With PBEsol, we obtain for FeCo$_3$Al$_2$ intermetallic (P4/mmm) (-0.5% uniaxial strain along [001]) a D(E) averaged from about 0.2 eV below to about 0.2 eV above E$_F$ of 0.410 states/eV per atom, a highest spin magnetic moment among all atomic sites of 2.765 μB, a MAE (positive for easy axis) of 0.024 meV atom⁻¹, a magnetocrystalline anisotropy constant K (K > 0 for an easy axis) of 0.350 MJ/m³, an orbital magnetic moment of the most magnetic element of 0.050 μB and a strain energy of 0.212 meV atom⁻¹. With HSE06, we obtain for IrMn3Ag2 (Pm) a D(E) averaged from about 0.2 eV below to about 0.2 eV above E$_F$ of 0.389 states/eV per atom, an electron spin polarization in an energy window around E$_F$ of -15.20 % and a highest spin magnetic moment among all atomic sites of 4.524 μB.